r2SCAN run on Mo₆IrAl intermetallic [Pm3̄] finished: volume = 15.2 Å³ per atom
PBEsol run on HgZn₅S₃Te₃ [P3m1] finished: volume = 24.4 Å³ per atom
LDA run on Bi₂Se₂IBr [Pm] finished: volume = 31.8 Å³ per atom
r2SCAN run on CaLaIrZn intermetallic [Amm2] finished: volume = 24.6 Å³ per atom
r2SCAN run on ordered Sc₀.₇₅Al₀.₂₅N [Pm3̄m], at 15 GPa finished: volume = 10.2 Å³ per atom
r2SCAN run on SrAlLaIn intermetallic [P4mm] finished: volume = 30.7 Å³ per atom
PBEsol run on Mg3AgZn2 [P4/mmm] finished: volume = 17.4 Å³ per atom
HISS run on ordered MgS₀.₂₅Te₀.₇₅ [Amm2] finished: volume = 30.5 Å³ per atom
PBEsol run on CaCl2-type PtO₂, -3% [001] uniaxial strain finished: volume = 10.5 Å³ per atom
PET-OMat-S+D3(BJ) (machine-learned potential) run on CuAl₃P₂Se₂ [P4̄m2], -1% equibiaxial strain in (001) finished: volume = 20.5 Å³ per atom
HSEsol run on Ta₃Mo intermetallic [P4/mmm] finished: volume = 16.9 Å³ per atom
BEEF-vdW run on molybdenum tungsten nitride (MoW₂N₆) [C222] finished: volume = 21.2 Å³ per atom
r2SCAN run on rubidium calcium chloride (RbCa₂Cl₅) [Immm], at 4.5 GPa finished: volume = 24.1 Å³ per atom
LDA run on tin magnesium selenide (SnMgSe₂) [P6₃mc] finished: volume = 26.7 Å³ per atom
PBEsol run on ZrTiAs₂O [C2/m] finished: volume = 17.6 Å³ per atom
LAK run on RhZnCu4 [F-43m] finished: volume = 13.2 Å³ per atom
LDA run on magnesium tin oxide (MgSnO₂) [I4mm], +0.5% equibiaxial strain in (100) finished: volume = 16.5 Å³ per atom
rVV10 run on Cr3N2 [R-3m] finished: volume = 9.1 Å³ per atom
r2SCAN run on Mg₂Sc₂Au₃Zn intermetallic [P4̄m2] finished: volume = 18.1 Å³ per atom
MACE-MPA-0 (machine-learned potential) run on lithium gallium chloride (LiGaCl₄) [I4̄] finished: volume = 30.4 Å³ per atom
HSE06 run on In₂SeBr₄ [I4/mmm] finished: volume = 36.3 Å³ per atom
r2SCAN run on BaCaAg₂Sn₂ intermetallic [Imm2], -2.25% equibiaxial strain in (100) finished: volume = 26.8 Å³ per atom
r²SCAN0 run on Ga₄NP₂As [R3m] finished: volume = 18.3 Å³ per atom
HSEsol+SOC run on NbRe3 [P42/mmc] finished: volume = 15.1 Å³ per atom